Calculated properties

We ran r2SCAN on NbSi2 (P6222) (remark: not checked against measurements) and found that its bulk ballistic G/A along [10-10] (T = 300 K) is 0.344 ×10¹⁵ S/m². When IrAl(110) in the CsCl structure with 7.9 × 10^14 N atoms/cm², deposited at random and then annealed (mean value from 2 model surfaces, 101 Å² per periodic surface cell) is calculated with LAK + Boltzmann transport (remark: the same calculation in r2SCAN missed its lab check on pure metals; a wider cell would probably scatter more), the 1 - p (0 for a specular surface) is 0.523, the thickness-normalized surface resistivity contribution, Δρ·t per surface, thick film, current-direction average is 25.54 μΩ cm nm, the excess resistivity × film thickness per surface, thick-film limit, for current flow along [001] is 17.19 μΩ cm nm and the excess resistivity × film thickness per surface, thick-film limit, for current flow along [1-10] is 34.16 μΩ cm nm. When gaseous Ti(OtBu)2 (name: bis(tert-butoxo)titanium) is calculated with binary-encounter-Bethe (BEB) theory on Hartree-Fock orbitals with an ωB97M-V threshold (remark: not checked against measurements; Hartree-Fock's electronic state may differ from DFT's), the total electron impact ionisation cross-section at 50 eV is 25.3 Å², the total electron impact ionisation cross-section at 70 eV is 27.3 Å², the total electron impact ionisation cross-section at 100 eV is 27.0 Å², the total electron impact ionisation cross-section at 200 eV is 21.9 Å², the total electron impact ionisation cross-section at 500 eV is 13.1 Å² and the total electron impact ionisation cross-section at 1000 eV is 7.97 Å². When the reaction O-[C3H9Si]* + Mo(MeCp)(CO)2(NO) → O-Mo(CO)2(NO)* + [C3H9Si]MeCp (Mo(MeCp)(CO)2(NO) = dicarbonyl(methylcyclopentadienyl)(nitrosyl)molybdenum) at a full inhibitor layer of (dimethylamino)trimethylsilane (bound by SiMe3(NMe2) + H* → SiC3H9* + C2H7N; 2.7 per nm²) on amorphous Al<sub>2</sub>O<sub>3</sub> surface with an OH density of 7.2 nm⁻² (1.11 nm² supercell) is calculated with r²SCAN+rVV10 (remark: one patch of a glass that a learned potential made; the slab has a lower form), the Si–C distance between the reacting atoms in the transition state is 2.30 Å, the Mo–O distance between the reacting atoms in the transition state is 2.15 Å, the Si–O distance between the reacting atoms in the transition state is 1.85 Å, the reacting molybdenum–carbon distance at the transition state, shortest of 5 is 2.41 Å and the largest of 5 reacting Mo–C interatomic distances at the saddle point is 3.39 Å. We ran HSE06 on r²SCAN geometries on a Zn atom (bonded to 4 O; 3.19 Å from the defect) at interstitial H (charge +1; as a hydroxyl; nearest metals Ga at 2.3 Å, In at 2.5 Å, In at 2.8 Å, In at 3.1 Å and Zn at 3.2 Å) in amorphous phase of InGaZnO<sub>4</sub> (3 K/ps quench) (remark: such values missed their lab check; a learned potential made the glass) and found that its QCC C_Q for Zn-67 is -32.5 MHz. We ran scalar-relativistic r²SCAN on an isolated pair of neutral Mn and Ag atoms (lowest electronic state found) and found that its energy gap between the two lowest electronic configurations found at 0.7 Å is 0.86 eV, its energy gap between the two lowest electronic configurations found at 0.9 Å is 0.92 eV, its energy gap between the two lowest electronic configurations found at 1 Å is 0.57 eV, its energy gap between the two lowest electronic configurations found at 1.1 Å is 0.11 eV, its energy gap between the two lowest electronic configurations found at 1.2 Å is 0.22 eV and its energy gap between the two lowest electronic configurations found at 1.3 Å is 0.68 eV. We ran scalar-relativistic LDA on an isolated pair of neutral Zn and Tl atoms (lowest electronic state found, head-on collision, by centre-of-mass energy) (remark: not checked against measurements) and found that its minimum internuclear distance at a collision energy of 300 eV is 0.913 Å, its minimum internuclear distance at a collision energy of 1000 eV is 0.674 Å and its minimum internuclear distance at a collision energy of 3000 eV is 0.4969 Å. When Pt2Si3 (P63/mmc) (r2SCAN structure) is calculated with r²SCAN + spin-orbit coupling + Boltzmann transport with a constant relaxation time (remark: the same calculation in r2SCAN missed its lab check on Hall coefficients for a constant mean free path), the ordinary R<sub>H</sub> at 295 K (H ∥ a, low-field limit, negative if electron-like) is 3.83 ×10⁻¹⁰ m³/C, the low-field ordinary Hall coefficient R<sub>H</sub> at 295 K for B ∥ c is 1.05 ×10⁻¹⁰ m³/C and the 295 K ordinary Hall coeff. (low field, avg. over directions, − for electrons, + for holes) is 2.90 ×10⁻¹⁰ m³/C. We ran r²SCAN ΔSCF on r²SCAN+rVV10 geometries on a surface Al atom (bonded to 6 Ru and 4 Al, and to Cl of the adsorbate; 0.1 Å below the adsorbate-free surface's top heavy atom; one of 3 alike) beside reacted Si2Cl6 (split into Cl3Si2 (on Ru) and 3 × Cl (on Al and Ru)) on pristine RuAl(110) (adsorption density 1.00 nm⁻²) (remark: its lab check passed, but had no case like this; other products may be lower) and found that its E<sub>B</sub>(Al 2p3/2) − E<sub>B</sub>(substrate Al 2p3/2) is 0.63 eV, its initial-state contribution to the substrate-referenced aluminum 2p3/2 binding-energy shift is 0.72 eV and its final-state (screening) contribution to the Al 2p3/2 binding energy shift from the substrate line is -0.09 eV. When an N atom (in C6H20AlN3; bonded to 2 C and Al) of reacted Al(NMe2)3 (turned into C6H20AlN3 (with H2 from the slab, on O)) on OH-terminated amorphous SiO<sub>2</sub> (4.1 OH nm⁻²) (adsorption density 0.69 nm⁻²) is calculated with HSE06 ΔSCF on r²SCAN+rVV10 geometries (remark: not checked against measurements; one small patch, and a learned potential made the glass; the surface is metastable, as it has a lower form; other products may be lower), the N 1s XPS chemical shift from N bound to 2 C and one Al in gas-phase Al[N(CH3)2]3 is 0.23 eV. When ZnO (wurtzite), Mg content 16.7% of cation sites ((0001) epitaxial film, -1% biaxial strain, alloy modeled by one Zn<sub>40</sub>Mg<sub>8</sub>O<sub>48</sub> SQS) is calculated with LDA (remark: the same calculation in r2SCAN+rVV10 missed its lab check), the ε<sub>∞</sub> perpendicular to c is 4.40 and the electronic contribution-only relative permittivity ε<sub>∞</sub>,33, 3 ∥ c is 4.53. When the Y<sub>Nb</sub> defect in niobium metal (Im-3m) is calculated with r²SCAN + defect scattering theory, the residual resistivity per atomic percent in the dilute limit is 3.75 μΩ cm per at.%. We ran r²SCAN+rVV10 on a surface Zn atom (bonded to 5 O; 1.0 Å below the adsorbate-free surface's top heavy atom; one of 2 alike) beside the adsorbed product of the step OH* + aniline → NHPh* + H2O on hydroxylated wurtzite ZnO(0001), with 5.6 bridging OH per nm² (coverage 0.92 per nm²) (remark: the slab has an unscreened polarization field; the product may have lower forms) and found that its shortest Zn–O bond is 2.07 Å and its maximum Zn–O bond length is 2.20 Å. When the Si<sub>Hf</sub>–C<sub>O</sub> center in monoclinic hafnium dioxide (charge +3, spin 1/2, on the O site with 3 Hf at a mean 2.08 Å, about C1 symmetry, nucleus: O with 1 C at 1.38 Å and 2 Hf at 2.12 to 2.19 Å, 1.38 Å from the atom with the most spin) is calculated with r²SCAN on HSE06 geometries (remark: in a test radical the isotropic part was over 25% off the all-electron value), the Fermi contact hyperfine coupling a<sub>iso</sub> of ¹⁷O is -23.0 MHz and the ¹⁷O dipolar hyperfine coupling T (A∥ = a<sub>iso</sub> + 2T) is -13.5 MHz. When interstitial Co in 2H-MoS2 (P63/mmc) is calculated with r²SCAN+rVV10 with HSE06 band edges (remark: a lower state may be missing), the zero-phonon line for hole capture in charge state -1 is 0.87 eV, the relaxation energy for hole capture in charge state -1 is 0.09 eV, the average phonon energy for hole capture in charge state -1 is 39 meV, the lower bound on the Huang–Rhys factor S for hole capture in charge state -1 is 2.3, the classical energy barrier for hole capture by multiphonon emission at charge -1 is 1.73 eV and the full width at half maximum of the emission band at 300 K for hole capture at charge -1 is 0.17 eV. When the N–Tc pair (neutral atoms, isolated) (state: lowest found, ratio: interaction energy / unscreened nuclear repulsion energy) is calculated with scalar-relativistic r²SCAN (remark: not checked against measurements; r2SCAN's free Tc atom has a configuration that isn't the lowest in CCSD(T)), the Coulomb screening factor for atoms 0.7 Å apart is 0.0315, the Coulomb screening factor for atoms 0.8 Å apart is 0.0196, the Coulomb screening factor for atoms 0.9 Å apart is 0.0118, the Coulomb screening factor for atoms 1 Å apart is 0.00672, the Coulomb screening factor for atoms 1.1 Å apart is 0.00338 and the Coulomb screening factor for atoms 1.2 Å apart is 0.00117. When the reaction N-H* + TiBr4 → N-TiBr3* + HBr on amorphous Si3N4 with 4.3 NH2 and 4.3 NH per nm² (1.16 nm² cell, gas at 10 Pa) is calculated with transition-state theory on HSE06-D3(BJ)//r²SCAN+rVV10 (remark: not checked against measurements; its edge-sharing tetrahedra may be unusually reactive; one patch of a glass that a learned potential made; the adsorbed by-product has given its proton to another atom; the slab has a lower form), the activation energy from the local Arrhenius slope for gaseous product desorption at 250 °C is 0.68 eV and the log10 of the desorption rate constant of the gaseous product in s⁻¹ at 250 °C is 9.7. When one Pt atom on free-standing pristine monolayer GaSe is calculated with RPBE on r²SCAN+rVV10 geometries (remark: the same calculation in r2SCAN+rVV10 missed its lab check), the E<sub>ads</sub> at the most favorable site, referenced to the isolated atom, positive for binding is 4.43 eV and the energy at the penetration transition state, referenced to the free atom is -2.36 eV. We ran PBE0-D3(BJ)/SMD//B3LYP-D4 with no outer waters on the aqueous conversion of [In(C2H4NO2)(H2O)4]²⁺ (octahedral, singlet, ligand bound by 1 O on N and 1 carbonyl O, protonated at amide N) to [In(C2H4NO2)(H2O)5]²⁺ (pentagonal bipyramidal, singlet, ligand bound by 1 O on N and 1 carbonyl O, protonated at amide N) (balanced by liquid water; ligand, in any protonation state: acetohydroxamate) (remark: not checked against measurements) and found that its standard free energy change ΔG° at 25 °C is 13.9 kJ mol⁻¹. We ran DD-RSH-CAM on the F<sub>N</sub> defect in anosovite-type tantalum(V) nitride (8f position, CN = 3 (Ta), average neighbour distance 2.01 Å) and found that its d<sub>NN</sub>(F–Ta) at q = +2 is 2.15 Å and its displacement of F from the lattice site in charge state +2 is 0.06 Å. When the aqueous [CeF5(OH)]³⁻ ion (octahedral, doublet) is calculated with ωB97M-V/SMD//B3LYP-D4 with no outer waters, the net atomic charge of cerium from intrinsic atomic orbitals is 1.21 e, the mean IAO partial charge on the F ligands is -0.71 e, the IAO partial charge of the OH ligand is -0.68 e, the IAO charge on the most positive H is 0.353 e and the spin population on Ce is 1.02. When isolated Ir(ads) at step B (triangular microfacet) of Cu(111) is calculated with r²SCAN+rVV10 (remark: this method missed its lab check on metal adatoms; the adatom is metastable, as it's lower once it enters or rearranges the surface), the atomic adsorption energy at the ascending step edge, relative to the free atom (negative if bound) is -5.578 eV. When the gas-phase dissociation tfac⁺ (rearranged) → CH3C(O)CHCO⁺ + CF3 (parent molecule: the neutral radical of the trifluoroacetylacetonato ligand) is calculated with ωB97M-V//ωB97X-D3(BJ) (remark: not checked against measurements), the dissociation energy D_0 is 1.87 eV. When a Ga atom (bonded to 4 O; to 5 O without the defect; 2.66 Å from the defect) at interstitial H (charge +1; as a hydroxyl; nearest metals Ga at 2.4 Å, Ga at 2.4 Å, Ga at 2.7 Å, Ga at 2.7 Å and Ga at 2.7 Å) in Ga<sub>2</sub>O<sub>3</sub> with an amorphous structure is calculated with r2SCAN (remark: not checked against measurements; a learned potential made the glass; without the cell's charged background, about 0.2 eV higher per unit of positive charge; with the core hole its sign may differ), the Ga 1s BE shift (initial state only) vs. mean Ga BE of the defect-free film is -0.12 eV and the ΔE<sub>B</sub>(Ga 1s, initial state) with respect to the same site in the defect-free cell is 0.35 eV. When the gas-phase reaction HN(CH3)2 + SiH(OSiH3)3 → H2 + Si(OSiH3)3(N(CH3)2) (second reactant: a molecular model of a hydride; surface modeled: silica) is calculated with transition-state theory with Eckart tunneling on PW6B95-D3(BJ)//ωB97X-D3(BJ) (remark: not checked against measurements), the base-10 logarithm of the limiting high-pressure rate constant k<sub>∞</sub> in cm³ molecule⁻¹ s⁻¹ at 100 °C is -31.0, the base-10 logarithm of the limiting high-pressure rate constant k<sub>∞</sub> in cm³ molecule⁻¹ s⁻¹ at 200 °C is -27.7, the base-10 logarithm of the limiting high-pressure rate constant k<sub>∞</sub> in cm³ molecule⁻¹ s⁻¹ at 300 °C is -25.5 and the base-10 logarithm of the limiting high-pressure rate constant k<sub>∞</sub> in cm³ molecule⁻¹ s⁻¹ at 400 °C is -24.0. When the reaction CH3N(CH2)CH2CH2N(CH3)CH3* → CH3N(CH3)CH2CH2NCH3* + CH2* on Ni/Si-terminated NiSi(111) is calculated with rev-vdW-DF2 (remark: this method missed its lab check), the activation energy (E<sub>a</sub>) relative to the adsorbed reactant state is 0.81 eV. We ran LAK on La<sub>3</sub>Ta<sub>2</sub>N<sub>6</sub> (I4/mmm) (after r2SCAN structural relaxation) and found that its ballistic conductance per unit area across the (001) plane is 0.0247 ×10¹⁵ S/m², its ballistic conductance per unit area across the (100) plane is 0.232 ×10¹⁵ S/m², its ballistic conductance per unit area across the (110) plane is 0.246 ×10¹⁵ S/m², its ballistic conductance per unit area across the (101) plane is 0.227 ×10¹⁵ S/m² and its ballistic conductance per unit area across the (111) plane is 0.244 ×10¹⁵ S/m². We ran ωB97M(2) with measured sublimation enthalpies on the reaction MoO2F2(g) + 8/3 BH3(g) → Mo(s) + 2/3 BF3(g) + 2 BH2OH(g) + H2(g) (remark: the same calculation in ωB97M-V missed its lab check) and found that its enthalpy change of the reaction at 298 K is -5.89 eV. We ran harmonic transition-state theory on r²SCAN+rVV10//rev-vdW-DF2 on the surface reaction Al(CH<sub>3</sub>)I<sub>2</sub>_ads → AlI<sub>2</sub>_ads + CH<sub>3</sub>_ads at the Al/Sc-terminated (111) surface of Al<sub>3</sub>Sc (remark: the same calculation in rev-vdW-DF2 missed its lab check on barriers) and found that its log10 k<sub>fwd</sub> (s⁻¹) at 200 °C is 2.0, its log10 k<sub>fwd</sub> (s⁻¹) at 300 °C is 3.7, its log10 k<sub>fwd</sub> (s⁻¹) at 400 °C is 4.9, its lg(k<sub>rev</sub>/s⁻¹) at 300 °C, site-normalised, unit coverages is 7.7 and its base-10 logarithm of the reactive sticking coefficient at 300 °C is 0.0. We ran r²SCAN+rVV10 on PH<sub>3</sub> on free-standing single-layer h-BN (adsorbed as the whole molecule, 0.74 per square nanometre) and found that its closest nonbonded contact between adsorbate P and surface N is 3.35 Å and its largest change in P–H bond distance upon adsorption is 0.001 Å. When an N atom (bonded to 3 H, and to Al of the surface; donating an H bond to N) of intact adsorbed NH3 on pristine AlN(10-10) (adsorption density 1.08 nm⁻²) is calculated with r²SCAN ΔSCF on r²SCAN+rVV10 geometries (remark: not checked against measurements), the XPS chemical shift of N 1s vs. N bonded to 3 H in NH<sub>3</sub>(g) is 0.21 eV, the N 1s CLS in the initial-state approximation, relative to N bonded to 3 H in an isolated NH<sub>3</sub> molecule is 2.30 eV and the final-state effect on the N 1s core-electron binding energy shift from N bonded to 3 H in gaseous NH<sub>3</sub> is -2.09 eV. When the aqueous cleavage of the W-O bond of WO2(OH)-OWO2OH (a cluster model of WO3) by HF2⁻ with NH4⁺ (3 further explicit waters, etchant at 1 mol/L, its parts already together, an alternative to the lowest path found, a path on which the metal first binds the new group) is calculated with ωB97M-V/C-PCM//B3LYP-D4 (remark: this method missed its lab check; the metal has fewer neighbors than in many solids, so may react far more easily than its film; the metal may hold too few waters; ωB97M-V's barriers on metals are below measured ones; forms with a further bridge, which can be much lower, were left out), the overall free-energy barrier ΔG‡ (25 °C, largest climb from the reactants or any earlier minimum) is 63.9 kJ mol⁻¹.